DFT results

Q: What does rev-vdW-DF2//r2SCAN+rVV10 give for the reaction O-[C3H9Si]* + SiH2(NEt2)2 → O-SiH2(NEt2)* + [C3H9Si]NEt2 (SiH2(NEt2)2 = bis(diethylamino)silane) at a full inhibitor layer of (dimethylamino)trimethylsilane (bound by SiMe3(NMe2) + H* → SiC3H9* + C2H7N; 2.8 per nm²), less one molecule per cell, on amorphous SiO2 with 4.1 OH per nm² (1.45 nm² cell) (remark: not checked against measurements; from a constrained structure, not a true saddle; one patch of a glass that a learned potential made; the slab has a lower form)?
A: The transition-state energy referenced to the reactants at infinite separation is 1.50 eV and the activation barrier relative to the adsorbed state is 2.14 eV.

Task: estimate the rev-vdW-DF2 result for the Si₂H₆ adsorbate on a Mo/Si-terminated (110) slab of tetragonal MoSi₂ (remark: an adsorbate has partly split).
Answer: nearest-neighbour distance from adsorbate Si to surface Si 2.50 Å, smallest bond length between Si of the adsorbate and Mo of the surface 2.52 Å, smallest bond length between H of the adsorbate and Mo of the surface 1.80 Å, maximum Si-H bond length within the adsorbate 1.77 Å and d(Si–Si) in the adsorbate 2.69 Å